Calculated properties

transition-state theory on HSE06-D3(BJ)//r2SCAN+rVV10 predicts that the reaction SiHCl3(g) → SiHCl2* + Cl* (dissociative adsorption) at two neighbouring top atoms (bare Si and bare Si) on hydrogen-passivated silicon (111) surface outside the reaction site (in-plane supercell area 1.15 nm²) (remark: r2SCAN+rVV10 missed its lab check on barriers) has a log10 of the reaction rate per free site in s⁻¹ from the gas at 1 Torr and 400 °C of 2.5, a log10 of the reaction rate per free site in s⁻¹ from the gas at 1 Torr and 600 °C of 2.3, a log10 of the reaction rate per free site in s⁻¹ from the gas at 1 Torr and 800 °C of 2.3, a log10 of the reaction rate per free site in s⁻¹ from the gas at 1 Torr and 1000 °C of 2.2, a log10 of the rate constant in s⁻¹ from the adsorbed state at 400 °C of 9.8 and a log10 of the rate constant in s⁻¹ from the adsorbed state at 600 °C of 10.3.
transition-state theory on ωB97M-V//r2SCAN+rVV10 with a CCSD(T) cluster correction gives the reaction O-H* + SiCl4 → O-SiCl3* + HCl (first ligand exchange) on α-cristobalite SiO2(101) with 4.9 single silanols per nm² (1.63 nm² cell) (remark: r2SCAN+rVV10 missed its lab check on barriers) a log10 of the reaction rate per free site in s⁻¹ from the gas at 1 Torr and 100 °C of -7.3, a log10 of the reaction rate per free site in s⁻¹ from the gas at 1 Torr and 200 °C of -5.6, a log10 of the reaction rate per free site in s⁻¹ from the gas at 1 Torr and 300 °C of -4.5, a log10 of the reaction rate per free site in s⁻¹ from the gas at 1 Torr and 400 °C of -3.7, a log10 of the rate constant in s⁻¹ from the adsorbed state at 100 °C of -1.7 and a log10 of the rate constant in s⁻¹ from the adsorbed state at 200 °C of 1.0.